Formula & Symmetry & Case & Functional & Result \\
\hline
CrGeAl$_{2}$ & I4/mmm, #139 & at 5 GPa & DFT (PBEsol) & length of lattice vector a 3.695 Å; c-axis length 8.017 Å; ρ$_{calc}$ 5.419 g/cm³; mean nearest-neighbour distance 2.613 Å; shortest bond length from Al to its first coordination sphere 2.613 Å; maximum distance from Al to its first-shell neighbors 2.726 Å \\
AlVNb$_{2}$O$_{8}$ & Cm, #8 & ferromagnetic (010) sheets with alternating magnetization & DFT (r2SCAN) & ρ$_{calc}$ 4.422 g/cm³; mean nearest-neighbour distance 1.879 Å \\
WGe & P4/nmm, #129 & - & DFT (PBEsol) & ΔH$_{f}$ -0.02 eV/atom \\
Zr$_{2}$Co$_{2}$Ni & Immm, #71 & - & DFT (r2SCAN) & near-Fermi-level density of states (DOS, window half-width ≈ 0.2 eV) 1.112 states/eV per atom \\